Calculations on the (100) surface of Ba2CdBi2 (Cmc21) (5.0 Å film) with hybrid DFT (HSE06) yield an EA of 1.67 eV.
With r²SCAN+rVV10, we obtain for the (100) face of CaPtGe (Imm2) (8.6 Å thin film) a vacuum work function of 3.67 eV.